{"formula": "VFeAs2", "sg": "P21/m", "case": "(101) surface", "xc": "r2SCAN", "surface formation energy [J/m²]": 1.03}